Simulation summary

α-alumina [R$\bar{3}$c], calcium-nitrogen pair (Ca$_{Al}$–N$_{O}$), charge +1, spin 1/2, about C1 symmetry, nucleus: O with 4 Al at 1.82 to 2.02 Å, 2.71 Å from the atom with the most spin
functional: HSE
remark: this charge is never the stable one
N$_{p}$↑ − N$_{p}$↓ in the atom's PAW sphere: 0.018 electrons

monoclinic ZrO2 [P21/c], Ge on Zr's site next to Ta on Zr's site, charge 0, spin 1/2, about C1 symmetry, nucleus: O with 1 Ta at 2.07 Å and 2 Zr at 2.12 to 2.20 Å, 2.61 Å from the atom with the most spin
functional: HSE
remark: this charge is never the stable one
N$_{p}$↑ − N$_{p}$↓ in the atom's PAW sphere: 0.036 electrons

HZO [Pc], yttrium-yttrium pair (Y$_{Zr}$–Y$_{Zr}$), polar orthorhombic phase, Hf and Zr in alternate (001) planes, charge -1, spin 1/2, about C1 symmetry, nucleus: O with 2 Hf at 2.05 to 2.25 Å and 1 Zr at 2.18 Å, 2.38 Å from the atom with the most spin
functional: HSE
remark: this charge is never the stable one
N$_{p}$↑ − N$_{p}$↓ in the atom's PAW sphere: 0.203 electrons

beta-Ga2O3 [C2/m], Ge on Ga's site next to interstitial O, charge 0, spin 1/2, on the Ga site with 4 O at a mean 1.84 Å, about C1 symmetry, nucleus: O with 1 Ge at 1.88 Å, 1 Ga at 1.99 Å and 1 O at 2.00 Å, part of the defect and with the most spin
functional: HSE
remark: this charge is never the stable one
N$_{p}$↑ − N$_{p}$↓ in the atom's PAW sphere: 0.523 electrons